Simulation summary

Task: estimate the Stillinger-Weber (force field) result for the (100) surface plane of HgCdSSe (Pmn2_1, #31) (10.6 Å slab).
Answer: surface energy 0.72 J/m^2

Q: What does HSE06 give for the (11-20) surface plane of BiCoRbCl6 (P312, #149) (13.4 Å slab)?
A: The maximum local spin moment is 2.724 μB.

Task: estimate the PBEsol result for a neutral Sb antisite on the Al site (next to 1 As and 3 Sb) in Al3Ga3AsSb5 (Pm, #6) (24-atom cell, μ_i = μ_i(pure element)) (remark: doubtful).
Answer: formation energy E_f 1.76 eV

Q: What does PBEsol give for ordered Cd0.5Hg0.5Te (Pmn2_1, #31)?
A: The mass per unit volume is 6.481 g/cm3, the mean nearest-neighbour (NN) spacing is 2.792 Å, the unit cell dimension a is 4.619 Å, the unit cell dimension b is 7.912 Å, the lattice parameter c is 7.969 Å and the Cd–neighbour distance averaged over the 4 closest atoms is 2.822 Å.

Task: estimate the r2SCAN result for Ta on the Sc site (site 2 of 2) in In3Sc4Mg (Pmma, #51) (1 of 16 replaced).
Answer: density of states within about 0.4 eV of the Fermi energy 0.741 states/eV per atom

Task: estimate the PBEsol result for the (100) surface plane of Zn5Ag2Ni (I4/mmm, #139) (4.0 Å slab).
Answer: density of states within about 0.2 eV of the Fermi energy 0.422 states/eV per atom

Task: estimate the PBEsol result for a neutral Ni antisite on the Ga site in GaNiCoFe (I-4m2, #119) (32-atom simulation cell).
Answer: average outward displacement of the defect's nearest neighbors -0.033 Å and largest displacement magnitude among host-lattice atoms 0.075 Å

Task: estimate the r2SCAN result for the (101) surface plane of Ga2Co4Mn2C (I4/mmm, #139) (16.8 Å slab) (remark: doubtful).
Answer: surface energy 1.97 J/m^2

Task: estimate the r2SCAN result for Ga2Y4N (I4/mmm, #139).
Answer: unit cell dimension a 4.640 Å, lattice parameter c 15.15 Å, mass per unit volume 5.183 g/cm3, mean nearest-neighbour (NN) spacing 2.579 Å and smallest interatomic separation 2.320 Å

Task: estimate the r2SCAN+SOC result for the (11-20) surface plane of Ce2N2Se (P-3m1, #164) (5.8 Å slab) (remark: doubtful: it includes the strain energy of another functional's geometry).
Answer: surface energy 1.08 J/m^2

Task: estimate the LDA result for Y3Rh2AgIn3 (P-62m).
Answer: density of states within about 0.4 eV of the Fermi energy 0.612 states/eV per atom

Task: estimate the BEEF-vdW result for the (100) surface plane of Fe3Mn (I4/mmm, #139) (6.9 Å slab) (remark: doubtful: it includes the strain energy of another functional's geometry).
Answer: surface energy 2.84 J/m^2

Task: estimate the WC result for a neutral Au monovacancy in AuCo4Zr (F-43m, #216) (24-atom cell, μ_i = μ_i(pure element)) (remark: doubtful: it includes the strain energy of another functional's geometry).
Answer: formation energy E_f 2.95 eV

Task: estimate the EAM (force field) result for the (001) surface plane of Pd3Ta (Pmmn, #59) (14.5 Å slab).
Answer: surface energy 1.34 J/m^2

Task: estimate the vdW-DF3-opt2 result for Mg2BaP2O8 (P-3, #147).
Answer: volume per atom 15.5 Å3/atom

Q: What does r2SCAN give for the (001) surface plane of Al12Re (Im-3, #204) (3.7 Å slab)?
A: The mean nearest-neighbour (NN) spacing is 2.642 Å, the separation of the film's two opposite outermost atomic planes is 2.751 Å and the smallest interatomic separation is 2.613 Å.

Task: estimate the rVV10 result for Nb on the W site (site 3 of 3) in W3TaS4Se4 (Pm, #6) (1 of 6 replaced).
Answer: density of states within about 0.4 eV of the Fermi energy 0.457 states/eV per atom

Task: estimate the AM05 result for Hg2Cd3Se2Te3 (Cm, #8) (remark: doubtful: it includes the strain energy of another functional's geometry).
Answer: E_f -0.33 eV per atom

Q: What does PBEsol give for PtLaMg (P4/nmm, #129)?
A: The E_f is -0.81 eV per atom.

Task: estimate the r2SCAN result for a neutral Sn interstitial in SnC (P3m1) (30-atom cell, C-rich).
Answer: formation energy E_f 6.78 eV

Task: estimate the r2SCAN result for Pb2HgMgS2Se2 (P2/m, #10).
Answer: volume per atom 24.6 Å3/atom

Task: estimate the r2SCAN result for a neutral Te monovacancy (next to 3 Ba, 2 Ca and 1 Y) in YCaBa2Te4 (P2/m, #10) (32-atom simulation cell).
Answer: density of states within about 0.4 eV of the Fermi energy 0.369 states/eV per atom

Task: estimate the LDA result for the (110) surface of NbRu2Fe (P4/mmm) (4.4 Å film) (remark: doubtful: it includes the strain energy of another functional's geometry).
Answer: surface energy 2.48 J/m^2

Task: estimate the PBEsol result for the (110) surface plane of SnInZn (F-43m, #216) (9.3 Å slab).
Answer: surface energy 0.55 J/m^2